Simulation summary

At the r2SCAN meta-GGA level, (100) cleavage with Ir replacing Ti atoms at the fracture plane in TiN (space group Fm-3m) (2.79 Ir/nm² (1 per 4 in-plane primitive cells), charge-neutral cell, cleavage between planes 2.12 Å apart, Ti and N outermost on both faces, Ir on the relaxed post-cleavage surface) shows a Bader charge of Ir of 0.53 e, a shortest Ir-N distance of 2.166 Å and a height of Ir above the outermost host atom of 0.02 Å.

At the r2SCAN meta-GGA level, an extra iridium atom in amorphous SiO2 with an OH content of one group per six Si atoms (in the +3 charge state, mean over the most stable site of each cell) (remark: the glass is a bond-switching model) shows a Bader charge of Ir of 1.53 e and a net spin moment of 0.0 μB.